r2SCAN+rVV10 predicts that a shorted metal-ferroelectric-metal structure of Pca2_1 Hf0.5Zr0.5O2(001) with Ta-terminated TaN(111) as top and bottom electrodes (8 cation planes thick, ordered alloy, rock-salt TaN strained to fit the film, abrupt single-domain model, polarization counted from cubic fluorite, with 1/2 H added for each outermost cation at its top interface, polarized away from the top interface, at the interface that the polarization points away from) (remark: not checked against measurements) has a maximum height of the film's O atoms above its outermost cation plane of 1.66 Å.